| crystal | symmetry | functional | result |
|---|---|---|---|
| columbite-type NiV2O6 | - | r2SCAN+U | magnetization 0.26 T |
| HfTa2Te6 | C2/m | r2SCAN+rVV10 | magnetization 0.030 T; spin polarization P at the Fermi energy -2 % |
| orthorhombic CaTiSb3 | Pbcm, No. 57 | r2SCAN+rVV10 | magnetization 0.019 T; spin polarization P at the Fermi energy 8 % |
| tetragonal Cu2MgGaS4 | I-42m, No. 121 | r²SCAN | magnetization 0.047 T; spin polarization P at the Fermi energy -42 % |